Computed values

LuFeC (lutetium iron carbide) (space group P4_2/mmc) was studied in r2SCAN meta-GGA, where its crystal density equals 9.20 g/cm^3, its energy relative to the most stable decomposition products equals 32 meV per atom and its density of states at the Fermi level equals 0.40 per eV per atom.
Within r2SCAN meta-GGA, YNiRuIrPdZn (space group P3m1) is found to have a crystal density of 10.74 g/cm^3, an energy relative to the most stable decomposition products of 104 meV per atom, an atomization energy per atom of 5.07 eV per atom and a density of states at the Fermi level of 0.72 per eV per atom.